Within r2SCAN+U, NaNp2F8 [P-1] is found to have a magnetic moment per atom of 0.64 Bohr magnetons per atom.